Calculated properties

AlLa2Pt2 in Immm, #71 / MACE-MPA-0 (machine-learned potential) / shear modulus (VRH average) 26.56 GPa / modulus of elasticity (Hill average) 72.50 GPa / Voigt-Reuss-Hill Poisson ratio ν_VRH 0.365 / polycrystalline P-wave velocity 3.554 km s⁻¹ / polycrystalline transverse sound velocity 1.640 km s⁻¹ / Debye temperature derived from elastic moduli 192.4 K
Y2O2ClBr in P4mm / DFT (PBEsol) / Debye temperature derived from elastic moduli 284.0 K
Ge5Si in P3m1, -0.8% uniaxial strain along [0001] / r2SCAN0 (remark: doubtful: the run may have ended in a false, metastable or unconverged electronic or spin state) / calculated minimum direct band gap 1.806 eV
Sn4Si3C in P3m1, +2.25% biaxial strain in the (0001) plane / hybrid DFT (HSE06) / lowest zone-center optical phonon frequency (negative if imaginary) 48.40 cm-1
CoNiPd in Imm2, #44 / DFT (r2SCAN) / electronic density of states near the Fermi level (within about 0.2 eV) 0.703 states/eV per atom / mean carrier speed at the Fermi energy 3.947 10⁵ m/s / spin polarisation near the Fermi level -64.05 % / largest local spin magnetic moment μ_spin 2.143 μB
Rb2VF4 in I4/mmm / r2SCAN+D3(BJ) / mean atomic volume 16.8 Å3/atom
In6N8SiZn in P-42m, #111 / r2SCAN+D3(BJ)-ATM / mean atomic volume 14.1 Å3/atom
Al5P3Sb2 in R3m, #160, ε_biax = -1.5% in the (10-10) plane / HISS+SOC / calculated minimum direct band gap 1.275 eV / E_strain 5.479 meV/atom / direction-averaged in-plane stress σip (positive for tension) -2.513 GPa
CaGe2Sc in Amm2, #38 / DFT (r2SCAN) / room-temperature resistivity 49.7 μΩ-cm
Be2Cd2S3Se in R3m, #160 / DD-r2SCANH / calculated minimum direct band gap 3.193 eV
BaSrMg2SiGe in Imm2 / DFT (PBEsol) / mean atomic volume 26.5 Å3/atom
GaAl3B2Sb6 in P3m1 / DFT (PBEsol) / B0 62 GPa
CeCo2MgP2 in P-3m1, #164 / hybrid DFT (HSE06) (remark: doubtful: it includes the strain energy of another functional's geometry) / heat of formation -0.68 eV/atom
GaNb in Cmcm, #63 / HISS / lowest zone-center optical phonon frequency (negative if imaginary) 89.20 cm-1
face-centered cubic gold, ε_biax = -1.5% in the (111) plane / hybrid DFT (HSE06) / calculated energy band gap 0.00 eV; vs experiment: unstrained Au (Fm-3m): band gap = 0 eV (a metal, no gap)
As4B3Sb in P-4m2, #115 / DFT-LDA (remark: without LO-TO splitting) / highest optical phonon frequency at Γ 739 cm-1